Calculated properties

| compound | system | functional | ¹¹B quadrupolar coupling constant CQ [MHz] | integrated spin magnetization in the atom's Voronoi volume [electrons] | local s-channel spin population (PAW-sphere projection) [electrons] |
|---|---|---|---|---|---|
| c-boron nitride | pair made of boron-site silicon and a missing nitrogen atom, charge 0, spin 1, about C3v symmetry, nucleus: B with 4 N at 1.55 to 1.58 Å, 2.65 Å from the atom with the most spin, mean of 6 alike | hybrid DFT (HSE06) | 0.15 | 0.004 | 0.001 |